First-principles data

formula	symmetry	system	functional	remark	result
vacuum-separated HfO2 (010) slab containing 2 cation planes and constructed from the nonpolar orthorhombic structure (space group Pbcn)	-	indices in the a, b, c = 4.9, 5.7, 5.2 Å setting, adsorbate-free	r²SCAN+rVV10	not checked against measurements	average bond length of 2-fold coordinated surface O 2.01 angstrom; mean QTAIM charge of surface O with 2 nearest-neighbour cations -1.27 e; average bond length of 3-fold coordinated surface O 2.11 angstrom; mean QTAIM charge of surface O with 3 nearest-neighbour cations -1.31 e
Al(CH2CHCH2)(CH3)2(ads) → Al(CH3)2(ads) + CH2CHCH2(ads) on mixed-terminated (Al/Co) CoAl(110)	-	-	r²SCAN+rVV10//rev-vdW-DF2	the same calculation in rev-vdW-DF2 missed its lab check; only an estimate, as no saddle converged; the slab's lower magnetic state isn't used	saddle-point energy with respect to the gaseous reactant -2.86 eV
bare Ru(0001)	-	reaction Ru(tmm)(CO)3 → Ru(tmm)(CO)2* + CO* (Ru(tmm)(CO)3 = tricarbonyl(trimethylenemethane)ruthenium) at a full inhibitor layer of acetic acid (bound by AcOH → C2H3O2* + ½ H2; 7.6 per nm²), 1.57 nm² cell, gas at 10 Pa	transition-state theory on rev-vdW-DF2//r²SCAN+rVV10	not checked against measurements; a surface atom is drawn up, over an unknown barrier; from a constrained structure, not a true saddle; its electronic state is in doubt; other bonds change too; with estimated vibrations	decadic logarithm of the rate coefficient in s⁻¹ for reaction out of the adsorbed state at 250 °C -47.6
InGaZnO4	P2/m	vacancy–H defect pair (V_Zn–H_i), row-wise ordering of Ga and Zn, pseudo-C1 defect with charge q = 0 and electron spin S = 1/2	PBEsol on HSE06 geometries	this charge is never the stable one	sum of Ga atomic spin populations -0.01 electrons; sum of H atomic spin populations 0.00 electrons; sum of In atomic spin populations 0.00 electrons; sum of O atomic spin populations 0.97 electrons; sum of Zn atomic spin populations 0.04 electrons
gaseous In(EtCp)Me2⁻	-	doublet, rearranged, anion of: (ethylcyclopentadienyl)dimethylindium	ωB97X-D3(BJ)	-	ZPE correction 5.677 eV
methylated a-SiO2 slab modeling SiOCH, bearing 2.8 Si-CH3 groups and 1.4 OH groups per nm²	-	reaction O-H* + Ru(EtCp)(dmpd) → O-Ru(EtCp)* + Hdmpd (Ru(EtCp)(dmpd) = (2,4-dimethylpentadienyl)(ethylcyclopentadienyl)ruthenium), 1.45 nm² of surface per supercell	optB88-vdW//r²SCAN+rVV10	not checked against measurements; one patch of a glass that a learned potential made; the slab may have a lower form	reaction energy to the adsorbed products, relative to the separated reactants -0.95 eV; overall energy change of reaction from isolated reactants to isolated products 0.87 eV; product desorption energy 1.82 eV
reaction IrH(PF3)4(g) + SiH4(g) → IrSi(s) + 4 PF3(g) + 5/2 H2(g)	-	-	ωB97M-V with measured sublimation enthalpies and rev-vdW-DF2's formation energy of the solid	this method missed its lab check	ΔHr at 298 K 0.89 eV
La–Y co-doped polar o-phase Hf0.5Zr0.5O2 (Pca2_1) with La on 3.12% and Y on 3.12% of cation sites, compensated by vacancies on 1.56% of O sites	-	fully relaxed, single Hf15Zr15LaYO63 SQS	r2SCAN	not checked against measurements	lattice parameter a 5.284 angstrom; unit-cell edge b 5.068 angstrom; c-axis lattice parameter 5.111 angstrom
Si-O bond breaking by liquid water in a cluster model of HSQ (SiH3-OSiH3)	-	associative pathway in pure water, 3 extra explicit H2O	DLPNO-CCSD(T)/CBS//B3LYP-D4 plus ωB97M-V/SMD solvation	this method missed its lab check; in ωB97M-V/SMD it lies below a neighboring minimum, so is no barrier from that side	relative Gibbs free energy of TS1 (Si-O bond forming and 2 H transfers, 25 °C, separated reactants set to zero) 101.7 kJ/mol; Gibbs free energy of TS2 (Si–O bond cleavage with 2 H transfers) relative to the separated reactants at 25 °C 101.3 kJ/mol
1.0×10²¹ cm⁻³ P-doped SiC (polytype 4H, P63mc, C-site dopant fraction 2.08%)	-	neutral impurity under periodic boundary conditions, hexagonal-layer site surrounded by 4 Si, site-symmetry group 3m, cell held at the undoped r2SCAN lattice, without spin-orbit coupling	r2SCAN	the same calculation in HSE06 missed its lab check; another form is close in energy, and other methods may prefer it	m*_opt (undoped host, rigid bands, same electron concentration) 0.430 mₑ; unscreened Drude plasma frequency of the pure host with equivalent rigid-band electron doping 1.80 eV
diamond cubic Si	Fd-3m	interstitial C next to interstitial F, charge 0, spin 1/2, about Cs symmetry, nucleus: Si with 1 F at 1.66 Å, 1 C at 1.79 Å and 2 Si at 2.31 Å, 1.79 Å from the atom with the most spin	HSE06	sensitive to the k-mesh	Voronoi spin population of the atom 0.010 electrons; s contribution to the site's PAW-sphere spin magnetisation -0.005 electrons; p contribution to the site's PAW-sphere spin magnetisation -0.010 electrons; d-orbital spin population in the atom's PAW sphere 0.015 electrons
decomposition CH3N(CH)CHCHN(CH2)CH2* → CH3N(C)CHCHN(CH2)CH2* + H* over Ni-terminated δ-Ni2Si(100), indexed with b < a < c	-	-	harmonic transition-state theory on r²SCAN+rVV10//rev-vdW-DF2	the same calculation in rev-vdW-DF2 missed its lab check on barriers	log₁₀ of the forward rate constant kf (s⁻¹) at 200 °C 4.9; log₁₀ of the forward rate constant kf (s⁻¹) at 300 °C 6.3; log₁₀ of the forward rate constant kf (s⁻¹) at 400 °C 7.4; common logarithm of the rate constant of the back reaction in s⁻¹ per site, at 300 °C and unit coverages 7.7